When Na2TlAgF6 (No. 146) is calculated with r2SCAN, the average electron effective mass is 0.63 m0. We ran r2SCAN on FrTbO2 (No. 194) and found that its average electron effective mass is 0.42 m0. We ran r2SCAN+rVV10 on RbBrCl6 (No. 12) and found that its average electron effective mass is 0.95 m0. When HgCN2 (No. 14) is calculated with r2SCAN+rVV10, the average electron effective mass is 1.20 m0. When Na3NdBi2S6 (No. 12) is calculated with r2SCAN, the average electron effective mass is 0.71 m0. When Na2Tl2CoF6 (No. 12) is calculated with r2SCAN+U, the average electron effective mass is 0.83 m0. When MgCoCr4O8 (No. 119) is calculated with r2SCAN+U, the average electron effective mass is 2.70 m0. When Rb2Li14Pd3O14 (No. 71) is calculated with r2SCAN, the average electron effective mass is 8.10 m0. We ran r2SCAN+rVV10 on AsPS3 (Ima2) and found that its average electron effective mass is 0.78 m0. We ran r2SCAN on Ba4MnPu3O12 (Fmm2) and found that its average electron effective mass is 34.00 m0. We ran r2SCAN on double perovskite LiBa2ReO6 and found that its average electron effective mass is 1.10 m0. When Cs2CuBr7 (No. 139) is calculated with r2SCAN+rVV10, the average electron effective mass is 0.30 m0. We ran r2SCAN+U on Fe3Am(BO3)4 (No. 5) and found that its average electron effective mass is 24.00 m0. We ran r2SCAN+U on CaCrP2O7 (No. 2) and found that its average electron effective mass is 29.00 m0. We ran r2SCAN+U on Cs2V2O(PO4)2 (No. 2) and found that its average electron effective mass is 5.20 m0. When KTaMoO6 (No. 143) is calculated with r2SCAN, the average electron effective mass is 12.00 m0. When AgMn2Cl8 (No. 2) is calculated with r2SCAN+U+rVV10, the average electron effective mass is 48.00 m0. When Cs3LaNp2Te6 (C2/m) is calculated with r2SCAN+rVV10, the average electron effective mass is 0.55 m0. We ran r2SCAN on LiAlSnO4 (No. 74) and found that its average electron effective mass is 0.38 m0. We ran r2SCAN+rVV10 on SnO (No. 64) and found that its average electron effective mass is 0.33 m0. When Rb2Ho2PaSe6 (No. 12) is calculated with r2SCAN+rVV10, the average electron effective mass is 2.10 m0. We ran r2SCAN on RbAc2NpO6(O2) (No. 10) and found that its average electron effective mass is 5.80 m0. We ran r2SCAN on RbCr3Se3 (P63/m) and found that its average electron effective mass is 1.10 m0. When NaLaTc2O8 (No. 82) is calculated with r2SCAN, the average electron effective mass is 2.30 m0.